Q: What does DFT (r2SCAN) give for cubic NaPtB (P2₁3, no. 198)?
A: The net moment is 0.00 μB/atom.

Q: What does DFT (r2SCAN) give for monoclinic Ba₂SrNbO₅(OH) (P2₁, no. 4)?
A: The net moment is 0.00 μB/atom.

Task: estimate the DFT (r2SCAN) result for hexagonal La₂Si₆O₁₅ (P6₃/m, no. 176).
Answer: net moment 0.00 μB/atom

Task: estimate the r2SCAN+rVV10 result for tetragonal LiInSi₂As₄ (I-4, no. 82).
Answer: net moment 0.00 μB/atom

Q: What does r2SCAN+rVV10 give for orthorhombic XeO₂F₂ (Cmcm, no. 63)?
A: The net moment is 0.00 μB/atom.

Task: estimate the DFT (PBE) result for tetragonal TcSi₂ (I4/mmm, no. 139).
Answer: net moment 0.00 μB/atom

Q: What does DFT (r2SCAN) give for cubic BaGe₂ (barium digermanide) (Fd-3m, no. 227)?
A: The net moment is 0.00 μB/atom.

Q: What does DFT (PBEsol) give for tetragonal AcThBiTe (P4/mmm, no. 123)?
A: The net moment is 0.00 μB/atom.

Q: What does DFT (r2SCAN) give for hexagonal NaBeP (P6₃/mmc, no. 194)?
A: The net moment is 0.00 μB/atom.

Task: estimate the DFT (PBEsol) result for CuAu2 (I4/mmm).
Answer: net moment 0.00 μB/atom

Q: What does DFT (r2SCAN) give for hexagonal Hf₃Zr₃TcBi₂ (P-62m, no. 189) (remark: the magnetic order is undecided)?
A: The net moment is 0.03 μB/atom.

Q: What does DFT (r2SCAN) give for trigonal MgTi₂N₂ (P-3m1, no. 164) (remark: the magnetic order is undecided)?
A: The net moment is 0.17 μB/atom.